DFT results

PBEsol run on In6P3Sb2As (P31m) finished: ω_max(Γ) of the simulation cell = 299.6 cm^-1, ΔE_mix vs. P3m1 In2PAs and P3m1 In2PSb = -0.812 meV atom⁻¹
rev-vdW-DF2 run on S2Sb2SnTe2 (R3m), 2D sheet, number of layers: 2 finished: mean nearest-neighbour (NN) spacing = 2.889 Å, thickness t measured between outermost atomic centres = 23.44 Å, mean spacing of neighbouring layers = 13.19 Å
PBE run on Ni, film with its surfaces parallel to the (10-10) planes, ~9 Å thick, outermost Ni replaced by Pt finished: magnetic moment per atom = 0.57 μ_B/atom
r²SCAN run on Hf3O8Zr (Pmm2), neutral V_O defect (site 1 of 6), periodic cell with 24 atoms finished: displacement d_max of the most displaced host atom = 0.105 Å
HSE06 run on K2ClBr (R-3m), (11-20) surface, 9.2 Å film finished: valence band maximum below the vacuum level = 6.54 eV
LDA run on C2NbTa (R-3m), Hf_Nb defect, 1 out of 7 finished: energy of substitution = -1.00 eV
HSE06 run on PtS2 (P-3m1), 2D sheet, number of layers: 2 finished: valence band maximum below the vacuum level = 6.02 eV
r²SCAN run on Cd5S4Se (Imm2), (100) surface, 4.2 Å film (remark: doubtful: it includes the strain energy of another functional's geometry) finished: specific surface energy = 0.37 J/m^2
r2SCAN+rVV10 run on C15 Rh2Sr, neutral C_i defect, 24-site supercell, μ_Sr at the Sr-rich limit (remark: doubtful: it includes the strain energy of another functional's geometry) finished: formation enthalpy = -0.68 eV
r²SCAN run on As2In2MoW (C2/m), (100) surface plane, film thickness 9.3 Å finished: work function φ = 4.24 eV
HSE03 run on Ca2ScRuO6 (R-3) finished: largest atomic spin magnetic moment = 2.177 Bohr magnetons
LDA run on S5SeTiZr (Pm) (remark: doubtful: it includes the strain energy of another functional's geometry) finished: formation energy from the elements = -1.31 eV per atom